DFT results

intermetallic MgFeIr<sub>2</sub> [Fm-3m] by rVV10 -> Poisson's ratio from the Hill-averaged bulk and shear moduli 0.295, polycrystalline longitudinal sound velocity 4.792 km s⁻¹, transverse wave speed c<sub>T</sub> in a polycrystalline solid 2.585 km s⁻¹, θ<sub>D</sub>^el 352.5 K
MgRu<sub>2</sub>Ge<sub>2</sub> (magnesium ruthenium germanide) [P4/mbm], neutral Ru-on-Mg antisite, 30-atom cell, from the pure elements by DFT (r2SCAN) -> E<sub>f</sub> 0.60 eV
Ta8Mo [I4/mmm], (100) surface, 14.7 Å film by DFT (r2SCAN) -> avg. NN distance r<sub>NN</sub> 2.763 Å, slab thickness d between the centres of the outermost atoms 12.83 Å, shortest interatomic contact 2.666 Å
Zr2TaSi2 [P4/mbm], (100) surface, 6.8 Å film by PET-OMAD-S (machine-learned potential) -> surface energy 2.54 J/m^2
alpha-V2O5 [Pmmn], Se substituting for O (1-fold site), 1 in 20 by r2SCAN+rVV10 -> substitutional energy 3.43 eV
intermetallic NbW<sub>6</sub>Mo<sub>5</sub> [Immm], (001) surface, 20.1 Å film by hybrid DFT (HSE06) (remark: doubtful) -> density of electronic states g(E) within roughly 0.2 eV on either side of the Fermi level 0.482 states/eV per atom
Sc<sub>2</sub>NO [C2/c], (110) surface, 9.5 Å film by DFT (LDA) -> density of electronic states g(E) within roughly 0.2 eV on either side of the Fermi level 0.388 states/eV per atom
intermetallic FeCo<sub>3</sub>Pd<sub>2</sub> [P3m1], (11-20) surface, 5.2 Å film by DFT (PBEsol) -> density of electronic states g(E) within roughly 0.2 eV on either side of the Fermi level 0.969 states/eV per atom, near-E<sub>F</sub> spin polarization -75.71 %, maximum site-projected spin moment 2.949 μB
BeHgZnTe<sub>3</sub> (beryllium mercury zinc telluride) [Imm2], (010) surface, 8.5 Å film by sX-LDA -> calculated lowest direct band-gap energy E<sub>dir</sub> 1.758 eV
BaTiO3 [C2221], Lu substituting for Ba (site 1 of 2), 1 in 6 by r2SCAN+D3(BJ)-ATM (remark: doubtful: the moment doesn't fit the electron count, so bands are partly filled on this k-mesh) -> total magnetic moment per cell 0.889 μB, maximum site-projected spin moment 0.180 μB
Ga<sub>6</sub>N<sub>3</sub>P<sub>2</sub>As [C222], substitutional Se on the P site, 1 in 4 by DFT (PBEsol) -> substitutional energy 0.55 eV
intermetallic ZrTiSn [P-62m], (10-10) surface, 19.3 Å film by DFT (r2SCAN) -> surface energy 2.00 J/m^2
CsH<sub>4</sub>MnO<sub>2</sub>F<sub>4</sub> [C2/c], neutral vacant H site (site 2 of 2), 24-atom cell, from the pure elements by DFT (PBEsol) -> E<sub>f</sub> 1.37 eV
Sr<sub>2</sub>CaSnTe<sub>4</sub> (strontium calcium tin telluride) [P2/m] by hybrid DFT (HSE06) -> calculated largest energy gap near the Fermi level 2.308 eV, calculated E<sub>gap</sub> (HOMO-LUMO) 2.308 eV
SrNi<sub>2</sub>TeO<sub>6</sub> [R3], neutral Cu interstitial, 40-atom cell by DFT (r2SCAN) -> calculated largest energy gap near the Fermi level 0.337 eV, calculated E<sub>gap</sub> (HOMO-LUMO) 0.305 eV
Y<sub>2</sub>Pt<sub>6</sub>Si (yttrium platinum silicide) [C2/m], (110) surface, 9.5 Å film by hybrid DFT (HSE06) -> work function 3.74 eV